Simulation summary

gaseous IrCp(CO)(PF3), name: carbonyl(cyclopentadienyl)(trifluorophosphine)iridium by ωB97X-D3(BJ) => center-to-ligand d_min(Ir–C) 1.857 Å, maximum centre-to-ligand Ir–C distance 2.290 Å, iridium–phosphorus distance 2.130 Å, C–Ir–Cp bond angle 136 degrees, bond angle ∠(C–Ir–P) 89 degrees, Cg–Ir–P angle (Cg = Cp ring centroid) 135 degrees
reaction Ti(CH3)Cl3* + Al* → Ti(CH3)Cl2* + AlCl* on Al-terminated γ-TiAl(110) by harmonic transition-state theory on r²SCAN+rVV10//rev-vdW-DF2 (remark: the same calculation in rev-vdW-DF2 missed its lab check on barriers; the slab's lower magnetic state isn't used) => log10(kf/s⁻¹) at 200 °C, per site at unit coverages 10.0, log10(kf/s⁻¹) at 300 °C, per site at unit coverages 10.5, log10(kf/s⁻¹) at 400 °C, per site at unit coverages 10.8
Ir(111), with a quarter layer of O in fcc hollows (2×2), surface Ir atom (bonded to H and 9 Ir, and to Si of the adsorbate; 1.1 Å below the adsorbate-free surface's top heavy atom; one of 3 alike) beside reacted trisilylamine (split into H4NSi3 (on Ir and O) and 5 × H (on Ir)), coverage 0.98 per nm² by r²SCAN on r²SCAN+rVV10 geometries (remark: other products may be lower) => Ir Bader charge (ground state) -0.41 e, Bader charge of Ir with the core hole (hole charge included) -0.53 e, spread of the Ir 4f7/2 initial-state shifts across like atoms (highest minus lowest) 0.27 eV
the gas-phase reaction Bi(NMe2)2 → Bi(NMe2) + NMe2 by r²SCAN-D4//PBE0-D3(BJ) (remark: not checked against measurements; a ground state's spin is unsure) => enthalpy of bond dissociation at 298 K 117.8 kJ/mol
a shorted capacitor of polar (Pca21) Hf0.5Zr0.5O2 (111) between Ru(0001) electrodes, 6 cation planes thick, ordered alloy, hcp Ru strained to fit the film, abrupt single-domain model, polarization counted from cubic fluorite, with W in place of all the outermost cations and 1 O added for each outermost cation at its top interface, polarized toward the top interface by TASK on r²SCAN+rVV10 geometries (remark: not checked against measurements; the film became distorted at an interface) => change in the top electron barrier on going from the stoichiometric to the off-stoichiometric interface -0.67 eV
reactant complex of the gas-phase abstraction Mo(PhEt)2 + OH → Mo(cyclo[C(CHCH3)CHCHCHCHCH])(PhEt) + H2O, doublet; PhEt: ethylbenzene by ωB97X-D3(BJ) => r(C–H) of the scissile bond 1.11 Å, C-H Mayer bond order (bond broken by the reaction) 0.90, oxygen–hydrogen distance for the bond that the reaction forms 2.24 Å, Mayer bond index of the O-H bond that the reaction creates 0.09
CH4 on a C54 TiSi2(131) surface terminated by both Si and Ti atoms (indexed with a < b < c) by optB88-vdW//rev-vdW-DF2 (remark: the same calculation in rev-vdW-DF2 missed its lab check) => Ead (negative = bound) -0.46 eV
SiMe3(NMe2) adsorbed on hydroxylated β-Ga2O3(010), with 5.8 terminal OH and 5.8 bridging OH per nm², coverage 0.73 per nm², intact by ωB97M-V//r²SCAN+rVV10 (remark: not checked against measurements) => energy of adsorption, negative when adsorption is favorable -0.91 eV
a-Si2N2O, reaction Si-O + HF → Si-F + H-O of one molecule with one Si-O bond, at one 1.63 Å bond picked for a low transition state, with the attacked Si bonded to 3 O and 1 N, and the leaving O to 2 Si at an angle of 122° to the bond, in the product by r²SCAN+rVV10 (remark: a learned potential made the glass; the attacked bond doesn't fully break) => Bader atomic charge Q of the attacked silicon centre 3.23 e, net Bader charge on the departing O -1.52 e, Bader charge on the F atom of the molecule -0.85 e, Bader charge q(H) of the transferred atom 0.68 e
amorphous In-Zn oxide (In:Zn = 1:1), O atom (neighbours Zn at 1.91 Å (which has 4 O), Zn at 1.93 Å (3 O), In at 2.19 Å (5 O), In at 2.41 Å (6 O); 3.43 Å from the defect) at an O vacancy (charge +2; the missing O was bonded to 2 In and 1 Zn; nearest metals In at 2.0 Å, In at 2.1 Å, Zn at 2.8 Å, Zn at 3.3 Å and Zn at 3.5 Å) by DFT-r2SCAN (remark: such values missed their lab check; a learned potential made the glass) => ¹⁷O QCC (C_Q) 2.77 MHz, EFG asymmetry parameter η 0.31
gas-phase dissociative electron attachment e⁻ + NbO(OMe)2 → Nb(OMe)2⁻ + O by CCSD(T)//ωB97X-D3(BJ) (remark: not checked against measurements; some of this molecule's thresholds have a large triples correction) => thermodynamic threshold (T = 0 K) 6.76 eV
rutile TiO2, (001) film strained 25% of the way to the lattice of SnO2, space group I212121, the ideal rutile cell's axes a ≤ b, single domain at 0 K and fixed strain by r²SCAN+rVV10 with PBEsol's Born charges and ε∞ (remark: this method missed its lab check; its symmetry isn't settled; undoped rutile TiO2 comes out much too soft) => relative permittivity normal to the film between −1 and +1 MV/cm 357, induced OOP polarization at a bias field of 1 MV/cm 31.50 μC/cm2, capacitive energy density at 1 MV/cm (E ⊥ film plane) 12.74 J/cm³